Calculated properties

Formula, Symmetry, System, Method, Result
orthorhombic RuIrO4, "Cmmm, No. 65", -, DFT (r2SCAN), frequency-pressure slope of the highest phonon mode 4.9 cm-1/GPa; Gruneisen parameter of the highest phonon mode 1.91; lowest Grüneisen parameter among modes from 50 cm-1 upward -2.7; bulk modulus 279 GPa
Ga-1212 Sr2EuCu2GaO7, -, at 300 K, DFT (r2SCAN), median mean free path Λ of thermal energy carriers 16 nm; median phonon group velocity (heat-carrying modes) 2.7 km s⁻¹; median lifetime of heat-carrying phonons 6.6 ps